Simulation summary

Formula  Space group  Functional  Result
K₂SmYO₄  P2/m, #10  r2SCAN shifted to the HSE06 gap  refractive index at 589 nm normal to the ab plane 1.79; refractive index along the b axis at 589 nm 1.87; real part of the refractive index for E ∥ a at 589 nm 1.87
B2 SmRh  -  r2SCAN  intraband plasma frequency 4.04 eV; rms electron group velocity at EF 4.49 ×10⁵ m/s; bulk resistivity × electron mean free path 15.9 ×10⁻¹⁶ Ω m²
RhBr₃ (rhodium bromide)  C2/m, #12  r2SCAN+rVV10  avg. Bader charge (Rh) 0.71 e; avg. Bader charge (Br) -0.24 e
HfTiZnGa  I4̄m2, #119  r2SCAN  net magnetic moment μ 0.00 μB/atom
Cu8ZnAl2  P-1  r2SCAN  incompressibility 148 GPa
Sc₂Pd₂Ge  C2/c, #15  r2SCAN  Im ε_inter at ħω = 0.5 eV 51; Im ε_inter at ħω = 0.75 eV 41; Im ε_inter at ħω = 1 eV 38; Im ε_inter at ħω = 1.25 eV 35; Im ε_inter at ħω = 1.5 eV 27; Im ε_inter at ħω = 2 eV 17
RbAgSe  P6̄m2, #187  r2SCAN+rVV10 shifted to the HSE06 gap  long-wavelength refractive index 2.46; clamped-ion dielectric permittivity ε(∞) 6.06; n at 589 nm 2.45; static electronic birefringence 0.639; birefringence Δn at 589 nm 0.518; direct optical absorption onset E_onset at 1 μm⁻¹ 1.14 eV
Eu₃CrO₆  Cmc2₁, #36  r2SCAN  enthalpy of formation -2.99 eV per atom
Sr4PdIr2O9  P1  r2SCAN  enthalpy of formation -2.01 eV per atom
La(SeO₄)Cl  C2/m, #12  r2SCAN  energy offset between the first and second valence bands 0.23 eV
La₃In₂Ga₃O₁₂  Ia3̄d, #230  r2SCAN  Pugh's ratio B/G 2.29; compressional wave velocity 6.08 km s⁻¹; sound velocity vT (shear mode) 3.19 km s⁻¹; mean sound speed 3.57 km s⁻¹; Debye characteristic temperature 445 K; minimum lattice contribution to the thermal conductivity 1.2 W/m·K
KTlZnI4  P21/m  r2SCAN+rVV10  K 3p PDOS per atom integrated over occupied states 6.0; occupied K 3p band centre relative to the VBM -12.83 eV; Tl 6s PDOS per atom integrated over occupied states 2.0; occupied Tl 6s band centre relative to the VBM -3.91 eV; Tl 6p PDOS per atom integrated over occupied states 0.9; Zn 3d PDOS per atom integrated over occupied states 10